When neutral antisite tin on the selenium sublattice (site 2 of 2) in a sheet of Sn3S2Se4 (27-atom simulation cell) is calculated with DFT (PBEsol), the distance between the outermost atomic planes is 4.062 Å, the average nearest-neighbor outward relaxation at the defect site is 0.122 Å and the largest host-atom relaxation distance is 0.725 Å.
We ran RS-DDH on a neutral interstitial lithium atom in Cs3H2F (#164) (24-atom simulation cell) and found that its theoretical HOMO-LUMO gap is 0.000 eV.
We ran DFT (r2SCAN) on a SrPtZn(10-10) slab (#189) (film 12.5 angstroms in thickness) and found that its specific surface energy is 0.9 J/m².
We ran DFT (PBEsol) on V2RhPt3 (#25) and found that its bulk modulus B0 is 276 GPa.
When a RbAu3Si(11-20) slab (#160) (film 17.0 angstroms in thickness) is calculated with DFT (PBEsol), the specific surface energy is 0.6 J/m².
When Co2Pt3Ni (#164) is calculated with DFT (PBEsol) (remark: without LO-TO splitting), the maximum zone-center phonon frequency (no LO-TO splitting) is 273 1/cm.
We ran DFT-LDA on a neutral interstitial nitrogen atom in IrRh2Al8 (#1) (33-atom simulation cell) and found that its density of states within about 0.4 eV of the Fermi energy is 0.302 states/eV per atom.
We ran vdW-DF3-opt2 on K3Sb2 (C2/c) (remark: doubtful: it includes the strain energy of another functional's geometry) and found that its formation energy from the elements is -0.5 eV per atom.
When an Y2C(11-20) slab (#164) (film 3.5 angstroms in thickness) is calculated with DFT (r2SCAN), the specific surface energy is 1.0 J/m².
When Pd3Au3In2 (#47) is calculated with DFT (PBEsol), the volume is 17 Å³ per atom.
When a NbPt6Ni2(1 0 0) slab (#12) (film 16.5 angstroms in thickness) is calculated with DFT (r2SCAN), the workfunction is 5.1 eV.
We ran DFT (r2SCAN) on a Zr8Sn(1 1 0) slab (#139) (film 6.8 angstroms in thickness) and found that its density of states within about 0.2 eV of the Fermi energy is 1.848 states/eV per atom.
We ran DFT-LDA on an Ir4PtAl5(1 1 0) slab (#123) (film 4.1 angstroms in thickness) (remark: doubtful: it includes the strain energy of another functional's geometry) and found that its specific surface energy is 2.7 J/m².
When Lu substituting for Sc in Sc3RuAl3Sn2 (P-62m) (1 in 9) is calculated with r2SCAN+SOC, the density of states within about 0.4 eV of the Fermi energy is 0.283 states/eV per atom.
We ran DFT (PBEsol) on Ba2HgO2Br2 (#12) and found that its bulk modulus B0 is 38 GPa.
When FeIr4 (#12) is calculated with DFT-LDA, the density of states within about 0.4 eV of the Fermi energy is 1.008 states/eV per atom and the largest atomic spin magnetic moment is 2.393 μ_B.
When a neutral vacant oxygen site (site 2 of 3) in Rb4K2Fe2O5 (#8) (26 atoms per supercell, pure elements as reference) is calculated with DFT (PBEsol) (remark: doubtful), the formation energy E_f is 4.7 eV.
When a Mg2HgZnS4(11-20) slab (#156) (film 4.0 angstroms in thickness) is calculated with HSEsol, the theoretical band-gap energy is 3.5 eV.
We ran r2SCAN+D3(BJ) on HfPt3Se5Te3 (#156) and found that its cell parameter a is 3.818 Å and its unit-cell parameter c is 22.35 Å.
We ran hybrid DFT (HSE06) on a neutral vacant palladium site in Sc3Pd2Ge4 (#12) (27 atoms per supercell, pure elements as reference) (remark: doubtful: it includes the strain energy of another functional's geometry) and found that its formation energy E_f is 1.8 eV.
We ran DFT (PBEsol) on a (100)-oriented slab of Ta7Mo (~9 Å thick ({110} of the parent cubic lattice)) and found that its theoretical band-gap energy is 0.0 eV.
When a two-dimensional (2D) nanosheet of In3Ga5Se4S4 (#6) (1 layer thick) is calculated with PET-OMat-S+D3(BJ) (machine-learned potential), the formation energy from the elements is -0.5 eV per atom.
We ran DFT-LDA on Cs2ScCoBr6 (P-3m1) and found that its magnetic moment per atom is 0.2 μB per atom.
When ZrV9Mo2Si4 (#1) (dopants far apart) is calculated with TM, the density of states within about 0.4 eV of the Fermi energy is 1.054 states/eV per atom.
When Ca2AlTaO6 (#14) is calculated with hybrid DFT (HSE06), the cell parameter a is 5.360 Å, the lattice parameter b is 5.422 Å, the unit-cell parameter c is 9.297 Å, the density is 5.769 g/cm^3, the avg. NN distance rNN is 2.008 Å and the lattice angle β of the conventional cell is 125.1 deg.
When a neutral interstitial hydrogen atom in MgHfNi4 (#216) (24-atom simulation cell) is calculated with N12, the density of states within about 0.4 eV of the Fermi energy is 0.696 states/eV per atom.
We ran MS-PBEl on a neutral vacant magnesium site (14-fold site) in Mg2Pd (#141) (48-atom simulation cell) and found that its density of states within about 0.4 eV of the Fermi energy is 0.379 states/eV per atom.
When an IrRh2CoAl4(10-10) slab (#166) (film 6.0 angstroms in thickness) is calculated with DFT (PBEsol), the specific surface energy is 2.5 J/m².
When AgZn2AlSe4 (#121) is calculated with PBEsol+D3(BJ), the CBM effective mass is 0.10 m_e.
When a (10-10)-oriented slab of CoNiGe (approximately 11 Å thick, indexed in the ordered unit cell, with Ru on the outermost Co sites) is calculated with DFT (PBEsol), the density of states within about 0.2 eV of the Fermi energy is 1.066 states/eV per atom, the spin polarization ratio near the Fermi energy is -21.66 % and the largest atomic spin magnetic moment is 0.805 μ_B.
We ran rVV10 on BiNO4 (#39) (remark: without LO-TO splitting) and found that its maximum zone-center phonon frequency (no LO-TO splitting) is 1522 1/cm.
We ran DFT (PBEsol) on Sc2HfIr2 (#164) and found that its lowest Γ-point phonon frequency excluding acoustic modes (imaginary reported as negative) is 122.2 1/cm.